[DFT (r2SCAN)] Cu3 Li3 Se8 V2 (R3m): density-of-states mass of the electrons = 6.461 mₑ, electron mass in the lightest direction = 3.44 mₑ, electron mass in the heaviest direction = 3.47 mₑ, electrons' distance to the next band at their edge = 0.00 eV, density-of-states mass of the holes = 3.988 mₑ, hole mass in the lightest direction = 1.187 mₑ
[DFT (r2SCAN)] Br2 Ga1 In1 (Pmma): density-of-states mass of the electrons = 0.43 mₑ, electron mass in the lightest direction = 0.18 mₑ, electron mass in the heaviest direction = 0.42 mₑ, electrons' distance to the next band at their edge = 0.98 eV, density-of-states mass of the holes = 0.62 mₑ, hole mass in the lightest direction = 0.18 mₑ
[r²SCAN+rVV10] Cu3 Rb1 S2 (C2/m): density-of-states mass of the electrons = 0.30 mₑ, electron mass in the lightest direction = 0.27 mₑ, electron mass in the heaviest direction = 0.35 mₑ, electrons' distance to the next band at their edge = 0.73 eV, density-of-states mass of the holes = 3.13 mₑ, hole mass in the lightest direction = 0.29 mₑ
[r²SCAN+rVV10] Lu1 S3 Y1 (Imm2): density-of-states mass of the electrons = 0.56 mₑ, electron mass in the lightest direction = 0.25 mₑ, electron mass in the heaviest direction = 1.50 mₑ, electrons' distance to the next band at their edge = 1.82 eV, density-of-states mass of the holes = 0.64 mₑ, hole mass in the lightest direction = 0.33 mₑ
[r²SCAN+rVV10] As2 Au1 K1 Mn2 (I4mm): density-of-states mass of the electrons = 0.50 mₑ, electron mass in the lightest direction = 0.31 mₑ, electron mass in the heaviest direction = 1.47 mₑ, electrons' distance to the next band at their edge = 1.17 eV, density-of-states mass of the holes = 0.71 mₑ, hole mass in the lightest direction = 0.34 mₑ
[r²SCAN+rVV10] double perovskite Ba2MgTeO6: density-of-states mass of the electrons = 0.38 mₑ, electron mass in the lightest direction = 0.38 mₑ, electron mass in the heaviest direction = 0.38 mₑ, electrons' distance to the next band at their edge = 2.72 eV, density-of-states mass of the holes = 6.90 mₑ, hole mass in the lightest direction = 2.08 mₑ
[DFT (r2SCAN)] cubic LiZnSb: density-of-states mass of the electrons = 0.61 mₑ, electron mass in the lightest direction = 0.14 mₑ, electron mass in the heaviest direction = 0.14 mₑ, electrons' distance to the next band at their edge = 1.98 eV, density-of-states mass of the holes = 1.29 mₑ, hole mass in the lightest direction = 0.23 mₑ
[r²SCAN+rVV10] Ge1 P2 (P-421m): density-of-states mass of the electrons = 0.78 mₑ, electron mass in the lightest direction = 0.26 mₑ, electron mass in the heaviest direction = 0.34 mₑ, electrons' distance to the next band at their edge = 1.15 eV, density-of-states mass of the holes = 1.18 mₑ, hole mass in the lightest direction = 0.22 mₑ
[DFT (r2SCAN)] PbBr2 (Pnnm): density-of-states mass of the electrons = 0.91 mₑ, electron mass in the lightest direction = 0.32 mₑ, electron mass in the heaviest direction = 0.69 mₑ, electrons' distance to the next band at their edge = 0.17 eV, density-of-states mass of the holes = 1.68 mₑ, hole mass in the lightest direction = 0.87 mₑ
[r²SCAN+rVV10] Bi1 Br2 O2 Y1 (Pmma): density-of-states mass of the electrons = 0.71 mₑ, electron mass in the lightest direction = 0.44 mₑ, electron mass in the heaviest direction = 1.83 mₑ, electrons' distance to the next band at their edge = 0.12 eV, density-of-states mass of the holes = 2.08 mₑ, hole mass in the lightest direction = 0.66 mₑ
[r²SCAN+rVV10] Se2 Sr1 Tl2 (R-3m): density-of-states mass of the electrons = 1.54 mₑ, electron mass in the lightest direction = 0.45 mₑ, electron mass in the heaviest direction = 0.48 mₑ, electrons' distance to the next band at their edge = 0.39 eV, density-of-states mass of the holes = 0.36 mₑ, hole mass in the lightest direction = 0.26 mₑ
[r²SCAN+D4] As3 Bi1 Cd2 Cl4 (Pm): density-of-states mass of the electrons = 0.16 mₑ, electrons' least distance to the next band, among the states near their edge = 0.54 eV, electron mass in the lightest direction = 0.12 mₑ, electron mass in the heaviest direction = 0.31 mₑ, electrons' distance to the next band at their edge = 0.64 eV, density-of-states mass of the holes = 0.95 mₑ